{"compound": "gaseous NbCl5(C2H4)⁺", "system": "doublet, rearranged, cation of: pentachloro(ethylene)niobium", "method": "ωB97X-D3(BJ)", "Hirshfeld charge on Nb [e]": 0.78, "lowest Hirshfeld (stockholder) charge at any one chlorine centre [e]": -0.04, "most positive chlorine Hirshfeld atomic charge [e]": 0.03, "Hirshfeld spin density on Nb": 0.01, "lowest Hirshfeld spin population on a single Cl atom": 0.00, "max. Hirshfeld spin on any one Cl atom": 0.16}